{"compound": "NbMnP", "space_group": "Pnma", "system": "(010) face, 7.2 Å thick film", "method": "r²SCAN", "net moment [μB/atom]": 1.0}
{"compound": "SiGe", "space_group": "P2₁/m", "system": "As dopant on a Ge site (next to 3 Ge and 1 Si), +2% biaxial strain in the (001) plane (cubic {110}), 1 in 16 substituted", "method": "LDA", "computed gap between filled and empty levels [eV]": 0.000}
{"compound": "W2MoSi6", "space_group": "C222", "system": "Nb substituting for Mo, 1 in 4", "method": "revTPSS", "remark": "doubtful: it includes the strain energy of another functional's geometry", "substitution energy [eV]": -0.2}
{"compound": "GeSi₂O₆", "space_group": "C222", "method": "GGA-PBEsol", "remark": "doubtful", "hole mass (harmonic mean over directions) [m_e]": 2.960}
{"compound": "HfTiN₂", "space_group": "P4/mmm", "system": "Pb dopant on a Ti site, 1/8 substitution", "method": "GGA-PBEsol", "density of states within about 0.4 eV of the Fermi level [states/eV per atom]": 0.355}
{"compound": "cadmium diphosphide", "space_group": "I4₁22", "system": "In dopant on a Cd site, 1/8 substitution", "method": "GGA-PBEsol", "lattice constant a [Å]": 7.653, "lattice constant c [Å]": 4.505, "mean distance from the doped site to its 4 nearest neighbours [Å]": 2.658, "change in volume per atom [%]": 1.130}
{"compound": "BaZnAsF", "space_group": "P4/nmm", "method": "HSE", "computed smallest direct gap [eV]": 1.071}
{"compound": "AgInS2", "space_group": "Pna21", "system": "(110) surface, 10.6 Å film", "method": "HSE06@PBE", "electron affinity [eV]": 4.8}
{"compound": "PbSn₃O₄", "space_group": "P4mm", "system": "two-dimensional structure, 1-layer slab", "method": "PBE+D3(BJ)", "mean distance to the nearest neighbour [Å]": 2.244, "height between the outermost atoms [Å]": 2.470, "lattice constant a [Å]": 5.458}
{"compound": "α-yttrium", "system": "neutral H in an interstitial position, 36-atom supercell, referenced to the pure elements", "method": "SevenNet-0 (machine-learned potential)", "defect formation energy [eV]": -1.0}
{"compound": "Td-tungsten ditelluride", "system": "two-dimensional structure, 2-layer", "method": "rVV10", "density of states within about 0.2 eV of the Fermi level [states/eV per atom]": 0.194}
{"compound": "Si₃GeO₈", "space_group": "Cmmm", "system": "neutral O-site vacancy (site 2 of 3), 24-atom supercell, referenced to the pure elements", "method": "revPBE", "remark": "doubtful: it includes the strain energy of another functional's geometry", "defect formation energy [eV]": 4.1}
{"compound": "NbMo", "space_group": "Cmm2", "system": "W substituting for Nb (site 3 of 3), 8.33% W", "method": "GGA-PBEsol", "density of states within about 0.4 eV of the Fermi level [states/eV per atom]": 0.666}
{"compound": "In₃GaSe₃S", "space_group": "Pm", "system": "two-dimensional structure, 3-layer", "method": "PBE+D3(BJ)", "remark": "doubtful", "ionization energy [eV]": 5.2}
{"compound": "WMoTe₄", "space_group": "Cm", "system": "two-dimensional structure, 3-layer", "method": "PBE+D3(BJ)", "cleavage energy [J/m2]": 0.6}
{"compound": "1T-platinum diselenide", "system": "two-dimensional structure, 1-layer slab", "method": "LDA", "electron affinity [eV]": 4.6}
{"compound": "Ti₂Pd₃", "space_group": "Cmcm", "method": "GGA-PBE", "density of states within about 0.4 eV of the Fermi level [states/eV per atom]": 0.899}
{"compound": "W3Ge2Si4", "space_group": "Fmm2", "system": "(100) surface, 4.6 Å film", "method": "GGA-PBE", "surface energy [J/m2]": 1.9}
{"compound": "CSi₂", "space_group": "C2/m", "system": "(010) face, 8.1 Å thick film", "method": "GGA-PBE", "surface energy [J/m2]": 1.4}
{"compound": "HfZrNb₂O₈", "space_group": "P422", "system": "neutral Nb-site vacancy, cell size N_atoms = 24", "method": "GGA-PBE", "mean outward shift of the defect site's first shell of neighbours [Å]": 0.544, "largest shift of a host atom [Å]": 0.573}
{"compound": "Al₂Cu", "space_group": "P2/m", "system": "(001) face, 6.5 Å thick film", "method": "GGA-PBEsol", "surface energy [J/m2]": 1.1}
{"compound": "Pb₂WMoO₈", "space_group": "C2", "system": "In dopant on a Pb site (site 1 of 2), 1/4 substitution", "method": "GGA-PBE", "lattice constant a [Å]": 7.736, "lattice constant b [Å]": 12.22, "lattice constant c [Å]": 5.456, "mean distance from the doped site to its 8 nearest neighbours [Å]": 2.629, "change in volume per atom [%]": -1.770}
{"compound": "MnBi₂S₂Te₂", "space_group": "R3m", "system": "two-dimensional structure, 2-layer", "method": "LDA", "net moment [μB/atom]": 0.7}
{"compound": "ZrSn₂GeO₈", "space_group": "I4̄", "method": "GGA-PBEsol", "energy of formation [eV/atom]": -2.1}